First-principles data

formula  space group  system  functional  remark  result
Ru(0001) with one hcp-bound O atom per four top-layer Ru atoms (2×2 periodicity)  -  F atom (bonded to Ta; one of 4 alike) of intact adsorbed TaF5, adsorbate coverage of 0.99 per nm²  RPBE ΔSCF on r2SCAN+rVV10 geometries  not checked against measurements  core-level F 1s binding-energy shift (relative to F bonded to Ta in gaseous TaF5, a mean over 5 such atoms, after adding the adsorbate-free surface's work function) -3.37 eV
InN(0001) surface with spectator H adatoms away from the reaction site  -  reaction CH3* + H* → CH4(g) (recombinative desorption) at two neighbouring top atoms (In-CH3 and In-H), three out of four top-layer atoms carry H, 1.30 nm² simulation cell  rev-vdW-DF2//r2SCAN+rVV10  not checked against measurements; its electronic state is in doubt  reaction energy (to the adsorbed products, before desorption) -0.03 eV; desorption energy of the gaseous product 0.18 eV
AlOF (amorphous)  -  ligand transfer F* + SiHCl(CH3)2 → Cl* + SiHF(CH3)2, which hands Cl to a top Al atom (originally bonded to 4 F and 2 O), 1.39 nm² surface cell  rev-vdW-DF2//r2SCAN+rVV10  not checked against measurements; one site of one small amorphous model; the starting site has a lower form  energy of the most strongly bound state found (relative to the separated reactants) -1.34 eV; reaction energy (from the most strongly bound state found to the separated products) 1.31 eV
amorphous SiBCN with 8% H (modelled as Si28B24N54C8H10)  -  reaction Si-N + HBr → Si-Br + H-N of one molecule with one Si-N bond, at one 1.67 Å bond picked as typical, with the attacked Si bonded to 3 N and 1 C, and the leaving N to 3 Si at angles of 124° and 140° to the bond  r2SCAN on r2SCAN+rVV10 geometries  the same calculation in r2SCAN+rVV10 missed its lab check on reaction energies; the glass is a bond-switching model; other bonds change too; this glass's gap and easiest reactions may be those of defects; the attacked bond doesn't fully break  reaction energy (from the free gas and the empty glass, negative if favourable) 5.39 eV
Ge(100)-(2×1) with every dimer capped by one SH and one H, the SH groups aligned on one side of the row  -  F atom (in F5W; bonded to W; F-W 1.88 Å; one of 4 alike) of the adsorbed product of the step S-H* + WF6 → S-WF5* + HF, adsorbate coverage of 0.78 per nm²  PBEsol ΔSCF on r2SCAN+rVV10 geometries  not checked against measurements; the product may have lower forms; less sure, as electrons probably drifted into a level that the hole pulls down  core-level F 1s binding-energy shift (relative to F bonded to W in gaseous WF6) -3.33 eV
cleavage of chlorine from surface-bound Al(C2H5)Cl, with Al(C2H5) and Cl both staying adsorbed, on NiAl(100) terminated by aluminum  -  -  RPBE//rev-vdW-DF2  this method puts whole depositions too far uphill  reaction energy (each species adsorbed separately) -0.64 eV
gas-phase silylation Cu(iPr-amd) + SiHCl3 → Cu(SiCl3) + HiPr-amd  -  HiPr-amd: N,N'-diisopropylacetamidine, iPr-amd: N,N'-diisopropylacetamidinate  r2SCAN-D4//ωB97X-D3(BJ)  not checked against measurements  reaction enthalpy at 298 K -20.4 kJ/mol
amorphous 2:1:1 indium-gallium-zinc oxide  -  O atom (bonded to 2 In, 1 Ga and 1 Zn; 2.80 Å from the defect) at an O vacancy with one H 2.2 Å away (charge -1; as H on metal; the missing O was bonded to 1 In and 2 Ga; the metals nearest to the vacant site are Ga at 1.0 Å, Ga at 1.8 Å, In at 2.7 Å, In at 3.0 Å and Zn at 3.4 Å)  HSE06 on r2SCAN geometries  such values missed their lab check; a learned potential made the glass; metals trap two of the electrons, and in HSE06 such forms are almost never as stable as charge +1; the sign means little, as η is near 1  quadrupole coupling C_Q of ¹⁷O 3.62 MHz
Hf(NH3)Cl3* → Hf(NH3)Cl2* + Cl* on Hf/N-terminated HfN(100)  -  -  harmonic transition-state theory on RPBE//rev-vdW-DF2  -  log10 of the forward rate constant in s⁻¹ (200 °C) 8.2; log10 of the forward rate constant in s⁻¹ (300 °C) 8.9; log10 of the forward rate constant in s⁻¹ (400 °C) 9.4; log10 of the backward rate constant in s⁻¹ (300 °C, per site at unit coverages) 6.8
amorphous 1:2:1 indium-gallium-zinc oxide  -  nearest metal to an H on metal at an O vacancy holding one H (charge -1; with two electrons trapped on metals)  LAK on r2SCAN geometries  such values missed their lab check, which had only other elements; a learned potential made the glass; some sites may ionize in a larger cell; most sites are probably less stable than at charge +1  size of the quadrupole coupling C_Q of ¹¹⁵In (mean over 4 sites where that is In) 316 MHz; size of the quadrupole coupling C_Q of ¹¹⁵In (lowest of 4 sites where that is In) 187 MHz; size of the quadrupole coupling C_Q of ¹¹⁵In (highest of 4 sites where that is In) 409 MHz; scatter (1σ) of the size of the quadrupole coupling C_Q of ¹¹⁵In (over 4 sites where that is In) 93 MHz
amorphous In-Ga-Zn oxide (In:Ga:Zn = 1:3:2)  -  Zn atom (bonded to 4 O at 1.98 to 2.01 Å), defect-free, quenched sample 8  r2SCAN  such values missed their lab check; a learned potential made the glass  quadrupole coupling C_Q of ⁶⁷Zn -12.7 MHz; field-gradient asymmetry η 0.57
amorphous In-Zn mixed oxide with a molar In-to-Zn ratio of 1:2  -  O atom (bonded to 2 In and 2 Zn; 3.67 Å from the defect) at an O vacancy (charge +2; the missing O was bonded to 2 In and 2 Zn; nearest metals Zn at 2.2 Å, In at 2.5 Å, Zn at 2.6 Å, In at 2.6 Å and Zn at 3.3 Å)  r2SCAN  not checked against measurements; a learned potential made the glass; without the cell's charged background, about 0.2 eV higher per unit of positive charge; with the core hole its sign may differ  initial-state O 1s binding-energy shift (relative to its element's mean in the defect-free film) 0.40 eV; initial-state O 1s binding-energy shift (relative to the same atom without the defect) -0.03 eV
corundum (aluminum(III) oxide)  -  technetium atom occupying an aluminum lattice site, charge +1, spin 3/2, about C3 symmetry, nucleus: Al with 6 O at 1.85 to 1.97 Å, 3.3 Å from the atom with the most spin, mean of 3 alike  r2SCAN on HSE06 geometries  -  quadrupole coupling eQVzz/h of ²⁷Al 1.46 MHz; net spin on the atom (in its Voronoi cell) 0.005 electrons
BN  F-43m  C on B's site next to interstitial H, charge +1, spin 1/2, about C3v symmetry  DD-PBE0 on HSE06 geometries  -  net spin on all the B atoms 0.11 electrons; net spin on all the C atoms 0.46 electrons; net spin on all the H atoms 0.11 electrons; net spin on all the N atoms 0.32 electrons
amorphous Ga-Zn mixed oxide with a molar Ga-to-Zn ratio of 5:1  -  Ga atom (with a share of the trapped electrons; neighbours O at 1.84, 1.84 and 1.87 Å; nearest metal Ga at 2.39 Å; 1.76 Å from the defect) at an O vacancy with one H 2.2 Å away (charge -1; as H on metal; the missing O was bonded to 2 Ga and 1 Zn; the metals nearest to the vacant site are Ga at 1.6 Å, Ga at 1.7 Å, Zn at 2.4 Å, Ga at 3.0 Å and Ga at 3.1 Å)  HSE06 on r2SCAN geometries  such values missed their lab check; a learned potential made the glass; metals trap two of the electrons  quadrupole coupling C_Q of ⁷¹Ga -13.3 MHz; field-gradient asymmetry η 0.63
ferroelectric orthorhombic zirconium(IV) oxide  -  interstitial iron  HSE06  a lower state may be missing; this method missed its lab check on levels  emission width at 300 K (hole capture at charge +1) 0.64 eV
AlN (aluminium nitride)  -  selenium atom occupying a nitrogen lattice site, charge 0, spin 1/2, about Cs symmetry, nucleus: N with 4 Al at 1.88 to 1.89 Å, 1.89 Å from the atom with the most spin  HSE06  -  net p spin on the atom (in its PAW sphere) 0.014 electrons
amorphous SiO2 with 1.4 × 10¹⁴ free OH groups/cm²  -  etch step (*O)3SiF + HF(g) + H2O(g) → (*O)2SiF2 + *OH + H2O(g) (HF breaking the Si-O back bond, with H2O as the proton's relay), Si center, neighbors before reaction F (1.58 Å), O (1.63 Å), O (1.63 Å) and O (1.65 Å), scission of the 1.65 Å bond, 1.45 nm² cell  r2SCAN+rVV10  one patch of a glass that a learned potential made; one site of one small amorphous model; other bonds change too; the saddle covers only part of the step; the surface is metastable, as it has a lower form  change in the cell's outward dipole (at the transition state, from the surface before the step) 0.22 e Å
clean rutile SnO2(110) surface  -  reaction Sn(CF3COO)3* + CF3COOH(g) → Sn(CF3COO)4* + H* (on O) at a top Sn atom (originally bonded to 5 O), 1.29 nm² surface cell  HSE06-D3(BJ)//r2SCAN+rVV10  not checked against measurements; a state may be metastable; crowded by its periodic images; sensitive to the slab's thickness  reaction energy of the ligand's uptake -0.40 eV
aqueous-phase conversion of [Fe(C2H4NO2)(H2O)4]⁺ to [Fe(C2H4NO2)(OH)(H2O)3] with release of H⁺  -  ligand, in any protonation state: glycinate  PBE0-D3(BJ)/SMD//B3LYP-D4 with no outer waters and a literature proton hydration energy  the same calculation in ωB97M-V/SMD missed its lab check; the method's mean absolute error on like measurements is 4.1 log units  pKa at 25 °C 11.8
monoclinic HfO2(001) after amination, with bridging NH2 (3.8 per nm²) and bridging OH (3.8 per nm²)  -  recoil ejection of O from the surface, oxygen at a depth of 1.25 Å from the slab's highest atom, attached through 2 O–Hf bonds, recoiling perpendicularly outward, 0 K, 1.06 nm² cell  r2SCAN+rVV10 on r2SCAN geometries  not checked against measurements  frozen-atom removal energy (to take neutral O far away with every atom frozen) 9.72 eV
[CH3][N]1[SiH]2[N]([CH3])[C]12[CH3] adsorbed on Ni/Si-terminated NiSi(010) (axes b < a < c)  -  -  detailed balance with unit sticking on r2SCAN+rVV10//rev-vdW-DF2  the same calculation in rev-vdW-DF2 missed its lab check on binding energies; a pose with a barely broken bond is lower; some starts fell apart, so it may be short-lived  log10 of the desorption rate constant in s⁻¹ (200 °C) -18.2; log10 of the desorption rate constant in s⁻¹ (300 °C) -11.3; log10 of the desorption rate constant in s⁻¹ (400 °C) -6.5
gaseous AlC4Cl2H10N in the saturated vapor over solid Al2(NHtBu)2Cl4  -  molecular crystal, space group P21/c, 2 formula units per primitive cell, hypothetical packing copied from the Ga analogue  r2SCAN-D4//rev-vdW-DF2  the same calculation in rev-vdW-DF2 missed its lab check on differences between like compounds; melting and decomposition are ignored; this method overstates metal-organics' vapor pressures, on average over tenfold; a very soft mode may overstate the entropy and pressure  mole fraction (at the temperature where the vapor pressure is 1 Torr) 3.9e-14
reaction Cu(acac)2(g) + HCOOH(g) → Cu(s) + Hacac(g) + CH3C(CH2)OH(g) + CH2CO(g) + CO2(g)  -  Hacac: acetylacetone (enol), acac: acetylacetonate  ωB97M-V with measured sublimation enthalpies  this method missed its lab check  reaction enthalpy at 298 K 0.76 eV